Q: What does MACE-MPA-0 (machine-learned potential) give for trigonal In2CoAu2Ag [No. 156]?
A: The formation energy from the elements is 0.06 eV/atom.

Task: estimate the MACE-MPA-0 (machine-learned potential) result for rhombohedral Ga5N2PAs2 [No. 160].
Answer: formation energy from the elements -0.18 eV/atom

Task: estimate the r2SCAN+D3(BJ) result for C24H14N2O2Se2 [P21/c].
Answer: formation energy from the elements -0.05 eV/atom

Task: estimate the DFT-HSE06 result for K4ThSe4 [C2/m].
Answer: formation energy from the elements -1.53 eV/atom

Q: What does r2SCAN+D3(BJ) give for monoclinic KSbCl4 [No. 12]?
A: The formation energy from the elements is -1.42 eV/atom.

Q: What does DFT-r2SCAN give for tetragonal CdAgPS4 [No. 82]?
A: The formation energy from the elements is -0.45 eV/atom.

Q: What does DFT-HSE06 give for trigonal MoWVSe6 [No. 156] (remark: doubtful: it includes the strain energy of another functional's geometry)?
A: The formation energy from the elements is -0.75 eV/atom.

Q: What does SevenNet-0 (machine-learned potential) give for tetragonal Hf2GeSiO8 [No. 82]?
A: The formation energy from the elements is -2.89 eV/atom.

Task: estimate the rSCAN result for cubic CrAs2 [No. 205] (remark: doubtful: it includes the strain energy of another functional's geometry).
Answer: formation energy from the elements -0.07 eV/atom

Q: What does PET-OMAD-S (machine-learned potential) give for orthorhombic Cu3Au [No. 25]?
A: The formation energy from the elements is 0.00 eV/atom.
As measured, Cu3Au (phase not stated) has a formation enthalpy of -27.5 kJ/mol (298 K).

Task: estimate the PET-OMat-S (machine-learned potential) result for HfTiZr4Sn4 [P4/m].
Answer: formation energy from the elements -0.45 eV/atom

Q: What does DFT (LDA) give for trigonal NbTaMn [No. 156] (remark: doubtful: it includes the strain energy of another functional's geometry)?
A: The formation energy from the elements is 0.04 eV/atom.